Computed values

crystal  system  theory  remark  theoretical band gap Eg (counting any defect levels) [eV]
Y-doped wurtzite Ga₀.₇₅Sc₀.₂₅N with Y on 12.5% of cation sites  unstressed, disorder represented by a single Ga₃₀Sc₁₂Y₆N₄₈ quasirandom cell  HSE06 hybrid DFT  this method missed its lab check  3.41